DFT results

Task: estimate the r2SCAN+U result for LiMn2GeO6 [P-1].
Answer: largest atomic moment 3.30 μB, magnetisation 0.00 T and lead of parallel spins over the best other order -1 meV per magnetic atom

Task: estimate the DFT-r2SCAN result for Cr1 Mo1 O6 W1 [P312].
Answer: largest atomic moment 2.21 μB and magnetisation 0.00 T

Q: What does DFT-r2SCAN give for Ag2 Fe1 I1 O6 [P21/c]?
A: The largest atomic moment is 3.86 μB, the magnetisation is 0.00 T and the lead of parallel spins over the best other order is -48 meV per magnetic atom.

Q: What does DFT-r2SCAN give for Mn1 O6 Sr2 V1 [Fm-3m]?
A: The largest atomic moment is 2.22 μB, the magnetisation is 0.21 T, the size of the spin polarisation at Fermi level is 97 % and the lead of parallel spins over the best other order is 57 meV per magnetic atom.

Q: What does DFT-r2SCAN give for K3Ca(PO4)2 [C2/m] (remark: the magnetic order is undecided)?
A: The largest atomic moment is 0.31 μB, the magnetisation is 0.06 T and the lead of parallel spins over the best other order is 0.0 meV per magnetic atom.

Task: estimate the DFT-r2SCAN result for CrTiTaO6 [Cm].
Answer: largest atomic moment 2.39 μB, magnetisation 0.00 T and lead of parallel spins over the best other order -3 meV per magnetic atom

Task: estimate the DFT-r2SCAN result for YbPt2 [P6/mmm].
Answer: largest atomic moment 0.30 μB, magnetisation 0.05 T, size of the spin polarisation at Fermi level 84 % and lead of parallel spins over the best other order 0.0 meV per magnetic atom

Q: What does DFT-r2SCAN give for palladium bromide [R-3m]?
A: The largest atomic moment is 1.14 μB, the magnetisation is 0.00 T and the lead of parallel spins over the best other order is -14 meV per magnetic atom.

Task: estimate the r2SCAN+U+rVV10 result for Br3 Li1 Mn1 [R3c].
Answer: largest atomic moment 4.53 μB, magnetisation 0.00 T and lead of parallel spins over the best other order -24 meV per magnetic atom

Task: estimate the DFT-r2SCAN result for AgMnTe2 [I-42d].
Answer: largest atomic moment 4.16 μB, magnetisation 0.38 T, size of the spin polarisation at Fermi level 100 % and lead of parallel spins over the best other order 98 meV per magnetic atom

Task: estimate the r2SCAN+rVV10 result for Li5CaEuBi3 [I4mm].
Answer: largest atomic moment 6.94 μB, magnetisation 0.00 T and lead of parallel spins over the best other order -3 meV per magnetic atom

Task: estimate the DFT-HSE06 result for O6 Ra2 Ta1 Ti1 [Fm-3m].
Answer: largest atomic moment 0.69 μB, magnetisation 0.00 T and lead of parallel spins over the best other order -60 meV per magnetic atom